Relaxed structures from a DFT study of an ordered monolayer of the thiol C12H26S (R-SH → RS* + H*, R = dodecyl, H* on a surface anion) on bare β-Ga2O3(010)

They can include metastable forms, forms that only their symmetry keeps from distorting, and reference structures, such as a clean host or a free molecule. Many lattices were held, and may come from another functional. Learned potentials proposed many of the starting structures, and made any amorphous part.

A slab (36 C, 24 Ga, 78 H, 36 O and 3 S atoms), relaxed in rev-vdW-DF2 with the first 20 atoms held:
177
Lattice="2.8843 11.8541 0 -5.7975 0 0 0 0 42" pbc="T T F"
O -4.342 0.069 1.014
O -4.298 3.641 1.036
O -1.664 3.983 1
O -1.263 7.878 1.001
O 1.372 8.219 1.035
O 1.416 11.791 1.014
Ga -4.383 1.8 1.404
Ga -0.049 4.481 1.366
Ga -2.877 7.38 1.366
Ga 1.456 10.06 1.404
Ga -1.458 0.983 2.488
Ga -2.792 4.064 2.471
Ga -0.135 7.796 2.471
Ga -1.469 10.877 2.488
O 0.099 5.854 2.574
O -3.025 6.006 2.574
O 0.068 2.008 2.723
O -2.979 2.07 2.684
O 0.053 9.79 2.684
O -2.995 9.852 2.723
O -1.5 0.01 4.122
O -4.24 3.893 4.137
O -1.317 7.803 4.092
O 1.308 7.97 4.145
O -1.426 11.841 4.136
O -1.678 4.096 4.162
Ga -0.025 4.893 4.201
Ga -2.928 6.913 4.234
Ga -4.459 1.916 4.264
Ga 1.571 9.951 4.251
Ga -0.132 7.852 5.603
Ga -1.486 1.039 5.652
O 0.103 1.947 5.724
O -3.038 2.06 5.73
O 0.052 5.948 5.712
O 0.154 9.818 5.705
O -2.999 9.873 5.74
Ga -1.427 10.843 5.694
Ga -2.863 4.043 5.752
O -2.935 5.972 5.824
O -4.269 3.853 7.137
O -1.464 0.022 7.236
O -1.299 7.942 7.196
O 1.364 7.994 7.215
Ga -4.572 1.942 7.333
O -1.537 4.027 7.301
Ga 0.09 4.946 7.257
Ga 1.613 9.977 7.265
O -1.401 11.833 7.272
Ga -2.868 6.976 7.396
H -0.891 0.558 7.912
Ga 0 7.916 8.583
O -0.169 1.706 8.655
Ga -1.583 2.831 8.711
O 0.286 9.784 8.748
O -3.231 2.032 8.794
O -0.04 5.985 8.814
O -2.816 9.885 8.773
Ga -1.192 10.911 8.869
O -3.066 6.372 9.112
H -3.513 1.574 9.634
H -3.361 9.955 9.583
Ga -1.55 5.925 9.956
S -4.04 0 10.93
H -1.619 0.317 10.932
S -1.685 3.829 10.878
H 1.381 6.528 11.048
H 0.712 4.207 11.077
S -0.704 7.779 11.059
H 0.276 2.491 11.21
H 0.816 10.474 11.255
C 0.003 3.505 11.544
C 0.57 11.521 11.493
C 0.779 6.997 11.845
H -3.628 8.656 11.987
H 0.388 6.215 12.513
C 1.604 7.986 12.662
H -0.164 0.614 13.026
H -2.572 6.582 12.976
C 0.668 11.778 12.996
C -0.03 3.626 13.063
H -2.634 0.923 13.223
H -3.767 4.27 13.18
H 0.937 8.627 13.27
H 2.559 10.738 13.26
H -3.996 2.542 13.441
H -0.495 4.587 13.356
H -0.684 2.839 13.483
H 0.025 11.051 13.528
C 2.101 11.706 13.532
C -3.22 7.243 13.584
C -4.431 3.533 13.67
H -1.799 8.862 13.749
H -3.796 6.578 14.257
C -2.343 8.171 14.422
H -0.671 6.815 14.648
C -0.704 0.054 15.047
H -4.477 0.823 15.07
H -2.987 8.804 15.064
C -4.425 3.772 15.178
H -2.377 4.458 15.247
H -1.19 1.013 15.314
C -1.337 7.421 15.296
H -1.703 10.94 15.35
H 0.912 4.757 15.394
H 0.031 9.083 15.535
C -5.072 0.05 15.593
H -2.573 2.733 15.573
H 1.588 11.123 15.558
H 0.728 3.024 15.68
C -3.021 3.726 15.774
H -1.874 6.696 15.939
C -0.491 8.342 16.175
H 1.22 7.029 16.377
H -1.161 8.93 16.833
C 0.538 7.605 17.033
C -4.999 0.288 17.103
H -2.956 1.008 17.136
H -5.466 1.265 17.342
C -2.988 4.005 17.274
H -0.943 4.709 17.336
H 1.874 9.288 17.296
H -0.23 11.133 17.449
H -3.445 4.994 17.473
H -1.122 2.981 17.649
H -2.731 11.385 17.626
C -3.577 0.261 17.666
H 0.019 6.855 17.663
H -3.626 3.269 17.799
C -1.578 3.969 17.86
C 1.361 8.533 17.926
H -2.725 7.225 18.118
H 0.678 9.103 18.586
C -3.402 7.8 18.78
H -2.053 9.475 19.037
C -3.515 0.528 19.171
H -1.458 1.204 19.217
H -3.954 1.523 19.386
C -1.538 4.233 19.364
H 0.502 4.956 19.409
H -3.916 7.049 19.414
H 1.229 11.333 19.523
H -2.008 5.212 19.575
C -2.098 0.47 19.744
H 0.338 3.226 19.725
C -2.568 8.724 19.668
H -1.273 11.653 19.702
H -0.874 7.392 19.842
H -2.16 3.481 19.885
C -0.123 4.21 19.94
H -3.239 9.297 20.337
C -1.534 7.977 20.512
H -0.127 9.624 20.778
H -2.056 7.236 21.146
C -2.03 0.727 21.25
H 0.024 1.398 21.292
C -0.059 4.479 21.444
H -3.772 5.051 21.443
C -0.685 8.896 21.389
H -2.46 1.724 21.473
H 2.71 11.521 21.568
H -0.463 5.486 21.658
C -0.61 0.655 21.811
H -4.056 3.349 21.819
H 0.211 11.852 21.779
H -0.721 3.767 21.975
C -4.439 4.37 22.007
H 0.048 8.326 21.983
H -1.315 9.468 22.092
C -0.546 0.886 23.32
C -4.352 4.684 23.499
H -0.963 1.871 23.588
H -5.308 0.847 23.694
H 1.114 5.715 23.707
H -1.129 0.123 23.862
H -3.322 4.581 23.875
H 0.806 4.005 24.085

A slab (36 C, 24 Ga, 78 H, 36 O and 3 S atoms), relaxed in rev-vdW-DF2 with the first 20 atoms held:
177
Lattice="2.8843 11.8541 0 -5.7975 0 0 0 0 42" pbc="T T F"
O -4.342 0.069 1.014
O -4.298 3.641 1.036
O -1.664 3.983 1
O -1.263 7.878 1.001
O 1.372 8.219 1.035
O 1.416 11.791 1.014
Ga -4.383 1.8 1.404
Ga -0.049 4.481 1.366
Ga -2.877 7.38 1.366
Ga 1.456 10.06 1.404
Ga -1.458 0.983 2.488
Ga -2.792 4.064 2.471
Ga -0.135 7.796 2.471
Ga -1.469 10.877 2.488
O 0.099 5.854 2.574
O -3.025 6.006 2.574
O 0.068 2.008 2.723
O -2.979 2.07 2.684
O 0.053 9.79 2.684
O -2.995 9.852 2.723
O -4.231 3.872 4.138
O -1.633 4.057 4.108
O -1.301 7.816 4.104
O -1.434 11.829 4.147
O -1.487 0.025 4.155
Ga -0.002 4.898 4.188
Ga -2.924 6.953 4.206
O 1.31 7.992 4.155
Ga -4.469 1.897 4.262
Ga 1.553 9.962 4.269
Ga -1.465 1.017 5.726
O -3.029 2.051 5.7
Ga -2.807 4.029 5.66
O -2.97 5.94 5.727
O 0.068 5.942 5.691
Ga -0.131 7.839 5.65
O 0.116 9.798 5.717
Ga -1.448 10.838 5.711
O 0.128 1.941 5.78
O -3.047 9.919 5.803
O -4.229 3.891 7.173
O -1.526 4.028 7.188
Ga 0.06 4.934 7.236
O -1.36 7.806 7.21
O -1.517 0.031 7.329
Ga -4.447 1.939 7.298
Ga -2.949 6.875 7.333
O 1.335 7.964 7.284
Ga 1.546 9.945 7.328
O -1.409 11.852 7.29
O -3.098 2.246 8.655
Ga -0.231 7.816 8.719
O 0.182 9.696 8.655
Ga -2.57 4.103 8.766
O 0.218 5.905 8.828
Ga -1.222 10.869 8.849
Ga -1.728 1.049 8.887
O 0.029 1.722 8.88
O -3.078 5.892 8.89
O -2.927 10.12 8.947
H 1.258 5.874 9.02
H -0.002 2.465 9.533
H -2.889 9.38 9.605
S -0.006 11.756 10.614
S -1.711 3.429 10.804
S -1.292 7.911 10.76
H -4.131 1.957 10.986
H 0.554 9.429 11.206
H 0.473 4.391 11.31
H -4.947 0.485 11.599
C -3.991 1.036 11.566
H 1.63 7.204 11.611
H -0.856 5.503 11.711
C -0.531 4.454 11.764
C 0.028 8.671 11.799
C 1.033 7.697 12.403
H -0.504 9.204 12.607
H -2.772 2.182 12.909
H 0.494 6.898 12.933
H -3.313 9.248 12.857
C -3.475 1.337 12.973
H -0.503 2.793 13.149
C -0.52 3.9 13.193
H 0.981 11.716 13.198
H -2.073 7.175 13.355
C 1.955 8.43 13.387
H -4.346 1.697 13.549
H -4.189 4.151 13.488
C -2.805 0.2 13.745
H -1.469 4.171 13.695
H -0.588 11.172 13.809
C 0.669 4.366 14.034
C -2.818 7.534 14.091
H 0.633 5.459 14.159
H 1.325 8.922 14.155
H -3.322 6.629 14.476
H -1.66 9.183 14.912
C -2.398 0.653 15.15
H -1.929 1.654 15.081
H 2.372 11.453 15.231
H 0.624 2.628 15.34
H -0.199 7.241 15.293
C -2.125 8.238 15.26
C 0.718 3.73 15.423
H -2.925 3.729 15.58
H -3.304 0.786 15.773
H 1.022 10.552 15.932
C 1.461 11.566 15.855
H -0.158 4.066 16.011
C -1.069 7.382 15.964
H -2.895 8.542 15.997
H -1.481 6.37 16.148
C -3.794 4.072 16.176
H -3.697 5.171 16.251
H -0.238 9.011 17.133
C -1.028 0.208 17.245
H -0.665 1.252 17.168
C -0.602 7.976 17.294
H -1.957 11.198 17.295
H 1.397 7.138 17.36
H -3.858 2.37 17.513
C -3.718 3.468 17.575
H -1.561 3.378 17.678
H -1.929 0.248 17.889
C -2.868 11.214 17.927
C 0.487 7.16 17.993
H -1.475 8.069 17.97
H -3.209 10.162 17.99
H 0.153 6.107 18.085
H -4.559 3.851 18.185
C -2.399 3.768 18.287
H -2.253 4.865 18.342
H -5.079 0.924 19.261
H 1.151 8.76 19.294
C -2.511 11.718 19.325
C 0.842 7.699 19.38
H -0.493 10.941 19.394
H -2.939 6.911 19.474
H -2.461 2.076 19.631
C -2.32 3.174 19.691
H -0.162 3.113 19.796
H -0.07 7.703 20.008
H -1.711 9.84 20.047
C -1.414 10.907 20.011
H 2.375 11.712 19.956
C -3.859 6.907 20.093
H -4.166 5.845 20.173
H -3.164 3.559 20.296
C -1.007 3.478 20.41
H -0.878 4.576 20.485
H -3.701 0.612 21.388
H -3.218 8.503 21.404
C -1.094 11.395 21.424
C -3.531 7.445 21.487
H 0.933 10.646 21.465
H -1.503 6.645 21.628
H -1 1.754 21.714
C -0.912 2.855 21.803
H -4.555 2.893 21.904
H -2.009 11.339 22.047
H 1.346 7.448 22.1
H -0.258 9.538 22.15
C 0.027 10.605 22.1
C -2.445 6.641 22.203
H -2.749 5.589 22.33
H -1.776 3.181 22.416
C 0.387 3.201 22.532
H 0.462 4.301 22.634
H -2.229 7.052 23.202
H -2.214 0.323 23.47
C 0.361 11.119 23.5
H -5.324 1.443 23.82
C 0.504 2.542 23.905
H 1.178 10.542 23.961
H -0.515 11.05 24.167
H -4.349 2.811 24.404
H -0.324 2.848 24.566

A slab (36 C, 24 Ga, 78 H, 36 O and 3 S atoms), relaxed in rev-vdW-DF2 with the first 20 atoms held:
177
Lattice="2.8843 11.8541 0 -5.7975 0 0 0 0 42" pbc="T T F"
O -4.342 0.069 1.014
O -4.298 3.641 1.036
O -1.664 3.983 1
O -1.263 7.878 1.001
O 1.372 8.219 1.035
O 1.416 11.791 1.014
Ga -4.383 1.8 1.404
Ga -0.049 4.481 1.366
Ga -2.877 7.38 1.366
Ga 1.456 10.06 1.404
Ga -1.458 0.983 2.488
Ga -2.792 4.064 2.471
Ga -0.135 7.796 2.471
Ga -1.469 10.877 2.488
O 0.099 5.854 2.574
O -3.025 6.006 2.574
O 0.068 2.008 2.723
O -2.979 2.07 2.684
O 0.053 9.79 2.684
O -2.995 9.852 2.723
O -1.482 0.019 4.12
O -4.228 3.899 4.143
O -1.318 7.785 4.093
O 1.295 7.957 4.14
O -1.427 11.842 4.134
O -1.665 4.101 4.158
Ga -0.012 4.898 4.207
Ga -2.936 6.91 4.235
Ga 1.535 9.95 4.237
Ga -4.438 1.922 4.263
Ga -1.424 1.063 5.639
Ga -0.143 7.82 5.61
O -2.995 2.068 5.692
O 0.059 5.914 5.746
O 0.105 9.799 5.677
O -3.066 9.884 5.735
Ga -1.474 10.815 5.672
O 0.164 1.966 5.768
Ga -2.82 4.06 5.757
O -2.943 5.985 5.837
O -1.518 0.041 7.206
O -4.165 3.849 7.202
O -1.342 7.958 7.169
O 1.293 8 7.22
Ga 1.516 9.997 7.24
Ga -4.404 1.914 7.322
O -1.475 3.984 7.288
Ga 0.15 4.906 7.301
O -1.536 11.789 7.251
Ga -2.913 7.01 7.406
H -2.164 0.52 7.852
O -2.997 1.573 8.62
Ga -0.089 7.949 8.577
Ga -1.727 2.831 8.705
O -2.931 9.766 8.7
O 0.037 2.155 8.808
O -0.029 5.993 8.825
O 0.18 9.845 8.754
Ga -1.369 10.886 8.859
O -3.035 6.396 9.117
H 2.333 9.826 9.519
H 0.293 1.56 9.562
Ga -1.525 5.932 9.972
S -1.95 3.875 10.873
S -1.924 11.72 10.88
H 0.452 3.517 10.962
S -0.76 7.865 11.012
H 0.47 11.395 11.082
H 1.596 8.326 11.166
H 1.307 6.59 11.305
H -2.891 1.205 11.499
C -3.155 0.143 11.635
C -0.379 3.325 11.658
C 0.955 7.573 11.655
H -0.479 2.23 11.759
H 0.143 5.032 12.871
C -0.136 3.973 13.013
H -3.978 3.049 13.054
C -0.283 11.608 13.109
C 1.024 7.733 13.171
H -2.727 8.439 13.237
H -0.632 10.563 13.203
H 1.826 11.121 13.209
H -2.879 6.684 13.337
H 0.599 8.712 13.456
H -1.43 0.944 13.614
H -1.061 3.968 13.621
H -3.903 0.373 13.654
H 0.391 6.972 13.662
C -3.334 7.633 13.69
C -4.82 3.224 13.751
C 1.098 11.756 13.75
H -5.195 2.223 14.036
H -3.814 4.896 14.664
C -4.293 3.951 14.984
H -2.533 2.697 15.061
C -3.233 7.705 15.215
C 1.12 11.415 15.239
H -1.293 6.748 15.316
H -1.227 8.513 15.342
H -2.603 10.797 15.313
H 0.713 10.395 15.391
H 0.051 0.658 15.647
H 0.665 4.238 15.648
H 2.087 8.636 15.573
H -3.817 6.88 15.665
C -1.794 7.645 15.733
H -2.445 0.239 15.787
C -3.283 3.111 15.765
C 2.521 11.502 15.841
H -3.799 2.234 16.204
H -2.016 4.735 16.403
H -0.87 2.536 16.949
C -2.558 3.885 16.862
H 0.296 6.763 17.338
C -1.696 7.614 17.258
C 2.571 11.229 17.342
H 0.26 8.526 17.428
H -1.16 10.577 17.412
H -3.298 4.333 17.556
H -2.225 6.72 17.64
H 2.144 10.228 17.551
H -4.269 0.454 17.678
C -1.57 3.029 17.654
H -2.236 8.482 17.679
C -0.26 7.614 17.782
H -0.968 0.095 17.869
C -1.814 11.314 17.918
H -2.117 2.21 18.161
H -0.216 4.634 18.164
C -0.767 3.824 18.682
H -4.905 2.443 18.77
C -0.169 7.537 19.306
H -1.464 4.328 19.38
H -3.94 6.778 19.39
C -1.757 11.101 19.429
C 0.221 2.972 19.476
H 1.741 8.536 19.49
H 0.31 10.457 19.539
H -2.805 0.344 19.707
H -0.652 6.605 19.656
H -0.757 8.362 19.748
H -2.18 10.108 19.677
C 1.262 7.598 19.838
H -4.18 4.564 19.928
H -2.415 11.839 19.926
H -0.332 2.181 20.02
C -0.346 11.219 20.002
H -3.085 2.377 20.529
C -4.732 3.77 20.47
C -3.741 2.904 21.247
H 0.398 4.293 21.182
H -2.403 6.8 21.423
C 1.36 7.522 21.362
H -2.548 8.556 21.505
C -0.289 11.089 21.523
H -2.287 4.461 21.729
H 0.904 6.577 21.715
H 1.809 10.586 21.671
H -1.413 0.463 21.758
H -4.302 2.116 21.783
H 0.757 8.334 21.811
H -0.645 10.085 21.825
C -3 7.615 21.873
H -0.998 11.807 21.979
C 1.108 11.327 22.097
C -2.886 3.688 22.24
H -2.188 3.028 22.781
H -3.512 4.198 22.99
C -2.887 7.558 23.395
C 1.146 11.263 23.622
H -1.837 7.61 23.724
H -3.316 6.623 23.792
H -3.427 8.396 23.865
H 0.78 10.289 23.987
H 2.166 11.405 24.012
H -2.38 0.188 24.067

A slab (24 C, 24 Ga, 52 H, 36 O and 2 S atoms), relaxed in rev-vdW-DF2 with the first 20 atoms held:
138
Lattice="2.8843 11.8541 0 -5.7975 0 0 0 0 42" pbc="T T F"
O -4.342 0.069 1.014
O -4.298 3.641 1.036
O -1.664 3.983 1
O -1.263 7.878 1
O 1.372 8.219 1.035
O 1.416 11.791 1.014
Ga -4.383 1.8 1.404
Ga -0.049 4.481 1.366
Ga -2.877 7.38 1.366
Ga 1.456 10.06 1.404
Ga -1.458 0.983 2.488
Ga -2.792 4.064 2.471
Ga -0.135 7.796 2.471
Ga -1.469 10.877 2.488
O 0.099 5.854 2.574
O -3.025 6.006 2.574
O 0.068 2.008 2.723
O -2.979 2.07 2.684
O 0.053 9.79 2.684
O -2.995 9.852 2.723
O -1.468 0.018 4.143
O -1.645 4.105 4.127
O -1.298 7.775 4.11
O 1.291 7.961 4.148
O -1.415 11.837 4.147
Ga -4.469 1.911 4.236
O -4.229 3.899 4.161
Ga -0.002 4.931 4.223
Ga -2.934 6.942 4.211
Ga 1.542 9.945 4.24
Ga -1.439 1.018 5.711
O -3.009 2.065 5.657
Ga -2.795 4.074 5.693
Ga -0.157 7.816 5.665
O -2.959 9.808 5.673
O 0.141 9.759 5.71
Ga -1.399 10.821 5.709
O 0.113 2.008 5.755
O 0.043 5.91 5.782
O -2.979 5.999 5.789
Ga -4.318 1.898 7.15
O -4.486 0.006 7.233
O -1.584 3.957 7.241
Ga 1.765 9.941 7.219
O 1.198 11.771 7.191
O -4.223 3.843 7.256
O -1.337 7.895 7.295
O 1.27 8.045 7.345
Ga 0.015 4.862 7.354
Ga -2.945 6.99 7.369
O -3.165 2.017 8.66
Ga -0.111 7.63 8.724
Ga -2.673 3.884 8.819
O -3.163 9.899 8.845
Ga -1.97 0.642 8.942
O 0.16 5.833 8.886
O -3.076 5.899 8.854
Ga -2.147 11.404 9.021
H -4.08 5.878 9.093
O -0.281 0.979 9.511
O -0.402 11.384 9.788
H -0.142 10.465 10.141
H -2.355 7.862 10.506
S -0.019 8.591 10.728
S -1.991 4.088 10.926
H -4.204 1.878 11.066
H -1.659 1.705 11.301
C -1.753 8.262 11.334
H -2.18 9.243 11.6
C -2.251 2.497 11.789
C -3.698 2.078 12.026
H -3.658 6.456 11.962
H -2.743 11.852 12.24
H -1.163 6.406 12.252
H -3.134 0.035 12.482
H -4.251 2.912 12.496
C -1.754 7.3 12.515
H -1.755 2.671 12.762
C -3.749 0.841 12.928
C -3.18 6.869 12.87
C -5.157 0.312 13.194
H -3.785 7.746 13.166
H 0.737 4.909 13.267
H -1.258 7.77 13.386
H 0.008 1.133 13.584
H 1.647 10.084 13.611
H -2.565 4.966 13.669
H -1.648 10.183 13.809
H -3.271 1.084 13.898
C -3.223 5.805 13.965
C 1.167 5.269 14.224
C -2.278 11.01 14.193
C 2.126 10.482 14.529
H -0.691 3.224 14.551
H 0.508 6.092 14.56
H -3.998 3.318 14.916
H -2.799 6.21 14.906
H 1.487 11.322 14.863
H 0.304 8.436 15.018
H -1.787 11.346 15.128
C -4.662 4.139 15.253
H -2.993 8.571 15.291
C -0.265 3.586 15.508
C 2.144 9.401 15.609
H -2.123 1.531 15.826
H -0.931 4.406 15.839
C 0.759 8.85 15.94
H 0.362 1.633 16.2
H -4.233 4.5 16.209
H 0.097 9.68 16.254
H -1.072 6.828 16.412
C -0.301 2.454 16.534
H -3.193 9.815 16.528
H 1.432 6.942 16.703
C -1.706 1.908 16.782
C 0.773 7.772 17.022
H -2.371 2.735 17.093
H -0.694 11.737 17.094
C -0.616 7.22 17.342
H 0.124 2.817 17.492
H 1.783 11.816 17.524
H -2.43 5.117 17.738
H -1.274 8.046 17.676
C -1.765 0.796 17.829
H 1.229 8.182 17.945
C -3.181 0.263 18.055
H 0.075 5.309 18.078
H -3.842 1.102 18.341
C -0.609 6.116 18.401
C -1.999 5.537 18.663
H -1.358 1.173 18.787
H 0.268 10.163 18.845
H -2.692 6.314 19.024
C -0.375 11.018 19.112
H -1.403 10.64 19.228
H -0.186 6.516 19.341
H -1.973 4.732 19.415
H -0.041 11.388 20.095

A slab (24 C, 24 Ga, 52 H, 36 O and 2 S atoms), relaxed in rev-vdW-DF2 with the first 20 atoms held:
138
Lattice="2.8843 11.8541 0 -5.7975 0 0 0 0 42" pbc="T T F"
O -4.342 0.069 1.014
O -4.298 3.641 1.036
O -1.664 3.983 1
O -1.263 7.878 1
O 1.372 8.219 1.035
O 1.416 11.791 1.014
Ga -4.383 1.8 1.404
Ga -0.049 4.481 1.366
Ga -2.877 7.38 1.366
Ga 1.456 10.06 1.404
Ga -1.458 0.983 2.488
Ga -2.792 4.064 2.471
Ga -0.135 7.796 2.471
Ga -1.469 10.877 2.488
O 0.099 5.854 2.574
O -3.025 6.006 2.574
O 0.068 2.008 2.723
O -2.979 2.07 2.684
O 0.053 9.79 2.684
O -2.995 9.852 2.723
O -1.618 4.059 4.106
O -1.316 7.783 4.067
O 1.306 7.981 4.118
O -1.436 11.847 4.149
O -1.49 0.049 4.161
O -4.234 3.871 4.176
Ga 0.006 4.918 4.22
Ga -2.939 6.939 4.191
Ga -4.492 1.899 4.284
Ga 1.552 9.984 4.287
Ga -2.775 4.015 5.645
Ga -0.118 7.854 5.553
Ga -1.486 1.014 5.745
O -3.046 2.076 5.744
O -3.007 5.913 5.709
O 0.107 9.791 5.661
Ga -1.43 10.838 5.712
O 0.109 1.952 5.825
O 0.049 5.931 5.754
O -3.034 9.93 5.782
O -1.376 7.858 7.094
O 1.374 7.995 7.136
O -1.6 4.104 7.23
Ga -2.923 6.915 7.256
O -1.402 11.819 7.315
O 1.356 11.836 7.315
Ga -4.499 1.889 7.366
O -4.306 3.892 7.394
Ga 0.001 4.999 7.384
Ga 1.731 9.946 7.45
Ga -0.074 7.827 8.426
O -3.099 2.132 8.673
Ga -2.73 4.013 8.743
O 0.143 9.599 8.738
Ga -1.767 0.896 8.908
O -0.065 1.725 8.942
O -3.127 5.966 8.857
O 0.109 6.089 8.922
Ga -1.355 10.731 8.862
O -2.943 9.916 8.955
H -4.133 6.035 9.078
H -0.048 2.498 9.559
S 0.033 11.567 10.611
S -1.638 3.82 10.743
H -1.759 6.227 10.854
H -3.901 1.874 10.952
H -5.679 0.079 11.18
H -4.037 5.294 11.523
C -3.764 0.983 11.579
C -1.883 5.429 11.597
C -5.088 0.396 12.06
C -3.252 5.48 12.281
H -1.069 5.509 12.336
H -3.103 1.25 12.421
H 1.893 10.101 12.401
H 0.133 1.211 12.538
H -1.431 10.288 12.588
H -3.425 6.507 12.659
H 0.476 3.724 12.849
C -2.084 11.068 13.026
H -2.839 3.544 13.126
C 2.35 10.456 13.344
C -3.38 4.463 13.421
H 0.575 8.336 13.674
H 1.675 11.248 13.73
C 0.982 4.076 13.77
H -2.732 8.511 13.977
H -1.583 11.401 13.957
H 0.416 4.964 14.112
H -1.007 2.193 14.192
H -2.861 4.848 14.32
C -3.408 9.307 14.349
H -4.287 2.113 14.5
C 1.003 8.72 14.622
C -4.893 2.979 14.832
H 0.327 9.532 14.952
C -0.517 2.508 15.136
H -0.86 6.665 15.07
H 1.642 6.773 15.334
H -2.965 9.66 15.302
H -2.433 0.5 15.449
H -1.118 3.357 15.513
C 0.997 7.608 15.671
H 0.063 0.523 15.773
H -4.414 3.333 15.766
C -0.402 7.08 15.991
C -0.569 1.355 16.139
H -1.05 7.924 16.293
C -1.982 0.835 16.405
H -2.287 5.099 16.521
H 1.461 7.987 16.604
H -0.983 10.657 16.709
H -2.62 1.663 16.767
H 0.237 5.169 16.78
H -0.112 1.68 17.094
C -0.408 6.015 17.089
H 1.518 10.719 17.053
C -1.801 5.49 17.437
C 0.866 11.539 17.411
C -0.538 10.991 17.669
H -2.437 6.33 17.779
H -3.687 3.465 17.957
H 0.061 6.434 18.001
H -2.436 8.948 17.972
H -1.191 11.807 18.036
H -1.157 3.555 18.155
H 0.087 9.019 18.294
H -1.578 0.026 18.369
C -1.789 4.394 18.504
C -0.565 9.831 18.665
C -3.186 3.88 18.848
C -1.973 9.29 18.913
H -3.825 4.691 19.234
H -2.628 10.069 19.336
H -1.3 4.781 19.417
H -3.152 3.086 19.611
H -1.967 8.438 19.611
H -0.121 10.164 19.622

A slab (24 C, 24 Ga, 52 H, 36 O and 2 S atoms), relaxed in rev-vdW-DF2 with the first 20 atoms held:
138
Lattice="2.8843 11.8541 0 -5.7975 0 0 0 0 42" pbc="T T F"
O -4.342 0.069 1.014
O -4.298 3.641 1.036
O -1.664 3.983 1
O -1.263 7.878 1
O 1.372 8.219 1.035
O 1.416 11.791 1.014
Ga -4.383 1.8 1.404
Ga -0.049 4.481 1.366
Ga -2.877 7.38 1.366
Ga 1.456 10.06 1.404
Ga -1.458 0.983 2.488
Ga -2.792 4.064 2.471
Ga -0.135 7.796 2.471
Ga -1.469 10.877 2.488
O 0.099 5.854 2.574
O -3.025 6.006 2.574
O 0.068 2.008 2.723
O -2.979 2.07 2.684
O 0.053 9.79 2.684
O -2.995 9.852 2.723
O -1.467 0.015 4.147
O -1.643 4.109 4.128
O -1.298 7.778 4.112
O 1.292 7.961 4.146
O -1.416 11.834 4.144
Ga -4.468 1.909 4.235
O -4.228 3.9 4.158
Ga 0 4.932 4.22
Ga -2.934 6.943 4.212
Ga 1.547 9.944 4.245
O -3.007 2.067 5.645
Ga -1.443 1.01 5.721
Ga -2.793 4.074 5.69
Ga -0.157 7.823 5.667
O -2.959 9.799 5.681
O 0.147 9.757 5.714
Ga -1.396 10.811 5.7
O 0.109 2.009 5.751
O 0.056 5.92 5.775
O -2.973 6.002 5.793
Ga -4.325 1.892 7.137
O -4.212 3.852 7.24
O -1.563 3.969 7.237
Ga 1.783 9.953 7.242
O 1.215 11.778 7.215
O -1.584 11.85 7.213
Ga 0.036 4.873 7.338
O -1.328 7.878 7.302
Ga -2.943 6.989 7.374
O 1.277 8.051 7.37
O -3.15 2.03 8.602
Ga -0.11 7.62 8.736
Ga -2.645 3.903 8.8
O 0.152 5.812 8.899
O -3.08 5.89 8.863
O -3.119 9.91 8.855
Ga -1.922 0.711 8.97
Ga -2.098 11.416 9.009
H -4.086 5.867 9.096
O -0.204 1.029 9.454
O -0.357 11.429 9.801
H -0.099 10.512 10.153
H -2.394 8.015 10.487
H -4.294 2.646 10.655
S -0.021 8.604 10.724
S -2.087 3.682 10.96
C -1.753 8.284 11.338
C -3.709 2.98 11.524
H -2.117 9.254 11.719
H -5.427 0.954 11.894
H -3.734 6.455 11.908
H -2.907 1.029 12.002
H -4.271 3.794 12.009
H -1.269 6.303 12.047
C -1.778 7.21 12.418
C -3.535 1.803 12.479
C -4.903 1.212 12.834
C -3.216 6.849 12.804
H -3.771 7.76 13.101
H 2.003 10.906 13.062
H 0.27 1.991 13.312
H 0.557 5.07 13.336
H -1.216 7.56 13.305
H -1.312 11.065 13.296
H -2.997 2.124 13.393
H -2.707 4.919 13.62
C -1.963 11.842 13.746
C -3.29 5.809 13.921
C 2.443 11.265 14.016
C 1.075 5.39 14.261
H -1.106 0.227 14.362
H 0.574 9.204 14.397
H -0.879 3.455 14.595
H 0.507 6.265 14.628
H -4.369 0.26 14.708
H -2.732 9.303 14.707
H -2.794 6.204 14.83
H -4.173 3.413 14.941
C 2.419 10.136 15.045
C 1.004 4.26 15.289
C 1.01 9.616 15.33
C -0.417 3.762 15.555
H 0.361 10.467 15.613
H -2.32 1.723 15.828
H -0.909 7.658 15.805
H -1.04 4.596 15.933
H -2.928 10.5 15.991
H 1.596 7.696 16.145
H 0.166 1.77 16.169
H -4.335 4.596 16.242
C 0.958 8.555 16.43
C -0.473 2.595 16.541
C -0.457 8.063 16.732
C -1.887 2.067 16.789
H -1.091 8.922 17.023
H -3.767 0.018 17.074
H -2.535 2.897 17.131
H -2.375 6.123 17.148
H 1.409 8.969 17.354
H -1.292 0.099 17.478
H -0.026 2.91 17.505
H 0.127 6.139 17.538
C -1.949 0.928 17.808
C -0.518 6.994 17.825
C -3.366 0.397 18.034
C -1.937 6.491 18.095
H -4.025 1.235 18.325
H -2.571 7.34 18.41
H -1.532 1.28 18.773
H -1.38 4.519 18.845
H -0.086 7.399 18.761
H 0.093 10.299 18.827
C -1.998 5.382 19.145
C -0.555 11.15 19.092
H -1.582 10.767 19.207
H -3.028 5.022 19.295
H -1.621 5.736 20.119
H -0.225 11.525 20.075
